1. NaLiSrSe2 (sodium lithium strontium selenide) [P3m1]: PET-MAD-S 1.6 (machine-learned potential) mixing enthalpy with respect to P-3m1 Li2SrSe2 and P-3m1 Na2SrSe2 27.64 meV atom⁻¹